Computed values

| crystal | symmetry | functional | cell volume per atom [Å³ per atom] |
|---|---|---|---|
| monoclinic CPNCl$_2$ | P2$_1$, No. 4 | r2SCAN+D4 | 23.8 |
| tetragonal CdZn$_4$S$_5$ | I-4, No. 82 | DFT (PBE) | 21.2 |